Computed values

Task: estimate the r2SCAN+rVV10 result for a surface Zn atom (bonded to 3 O, and to N of the adsorbate; 1.0 Å below the adsorbate-free surface's top heavy atom) beside intact adsorbed HfCp(NMe2)3 on hydroxylated wurtzite ZnO(0001) (5.6 bridging OH/nm²) (areal coverage of 0.92 per square nanometer) (remark: the slab has an unscreened polarization field; partly dissociated, with a bond stretched by over 18%; a bond of the surface opens).
Answer: minimum bond distance r_min(Zn–O) 1.97 Å, d_max(Zn–O) 2.08 Å and d(Zn–N_ads) 2.02 Å